{"formula": "InGaZnO₄ glass", "case": "tungsten substituting for indium", "xc": "HSE06", "remark": "this method failed its lab check; a learned potential made the glass", "standard deviation of the (+3/+2) trap level above EV among sites [eV]": 0.46}